{"compound": "In3GaAl2N6", "space_group": "P3m1", "method": "PBE", "remark": "doubtful: it includes the strain energy of another functional's geometry", "energy of formation [eV/atom]": -0.34}
{"compound": "Ga3AlO6", "space_group": "R3", "method": "RPBE", "remark": "doubtful: it includes the strain energy of another functional's geometry", "energy of formation [eV/atom]": -1.87}